Calculated properties

1. B5O3N3 [Ama2], temperature: 1600: PET-MAD corrected by r2SCAN thermal expansion anisotropy (α_max − α_min along the cell axes) from 300 K to 1600 K in MD with a DFT-corrected potential 164.7 ×10⁻⁶ K⁻¹